r²SCAN+U predicts that Cs$_4$NiO$_5$ in #12 has a mass per unit volume of 4.40 g/cm3 and an energy above the convex hull of competing phases of 50 meV per atom.
DFT-PBE predicts that BaF$_2$ (barium fluoride) in #11 has a mass per unit volume of 5.00 g/cm3, an energy above the convex hull of competing phases of 76 meV per atom and a cohesive energy per atom of 5.22 eV per atom. Measurements on BaF2 (Fm-3m) find a density of 4.89 g/cm³ (printed as specific gravity) and a cohesive energy of 5.297 eV per atom.
r²SCAN+rVV10 predicts that B2 HfCo in Pm-3m has a mass per unit volume of 12.53 g/cm3, a cohesive energy per atom of 6.25 eV per atom and a density of states at the Fermi energy of 0.382 per eV per atom.
r²SCAN+U predicts that LiSrLaFeO$_6$ in #216 has a mass per unit volume of 5.71 g/cm3, an energy above the convex hull of competing phases of 63 meV per atom and a density of states at the Fermi energy of 0.39 per eV per atom.
DFT-r2SCAN predicts that Zr3ON3Br in Cmcm has a mass per unit volume of 5.56 g/cm3, an energy above the convex hull of competing phases of 32 meV per atom and a cohesive energy per atom of 6.64 eV per atom.
r²SCAN+U+rVV10 gives KNaMn$_2$O$_4$ in #11 a mass per unit volume of 4.08 g/cm3 and an energy above the convex hull of competing phases of 41 meV per atom.
r²SCAN+U gives LaVO$_3$ (lanthanum vanadite) in #62 a mass per unit volume of 6.49 g/cm3.
r²SCAN+rVV10 gives GdLuMn$_2$I in #186 a mass per unit volume of 7.91 g/cm3, an energy above the convex hull of competing phases of 106 meV per atom, a cohesive energy per atom of 3.88 eV per atom and a density of states at the Fermi energy of 0.32 per eV per atom.
r²SCAN+rVV10 gives POBrCl$_2$ in #62 a mass per unit volume of 2.68 g/cm3, an energy above the convex hull of competing phases of 0 meV per atom and a cohesive energy per atom of 3.24 eV per atom.
DFT-r2SCAN gives Cs$_3$Fe$_4$S$_6$ in #12 a mass per unit volume of 4.01 g/cm3, an energy above the convex hull of competing phases of 28 meV per atom and a cohesive energy per atom of 3.94 eV per atom.
r²SCAN+rVV10 predicts that SnO$_2$ (tin dioxide) in #62 has a mass per unit volume of 6.51 g/cm3, an energy above the convex hull of competing phases of 110 meV per atom and a cohesive energy per atom of 4.90 eV per atom. Measurements on SnO2 (tetragonal, P42/mnm) find a cohesive energy of 1370 kJ/mol (atomization energy at 0 K). Measurements on SnO2 (tetragonal, hexagonal or orthorhombic) find a density of 6.95 g/cm³.
DFT-r2SCAN predicts that LiRh2P2 in I4/mmm has a mass per unit volume of 6.24 g/cm3, an energy above the convex hull of competing phases of 37 meV per atom, a cohesive energy per atom of 4.66 eV per atom and a density of states at the Fermi energy of 0.56 per eV per atom.